DFT results

| crystal | space group | functional | surface formation energy [J m-2] |
|---|---|---|---|
| (210) HfLa2O5 surface | Pnma, No. 62 | DFT-r2SCAN | 0.84 |
| (010) ordered Sn0.5Ge0.5O2 surface | Cmmm, No. 65 | DFT-r2SCAN | 1.32 |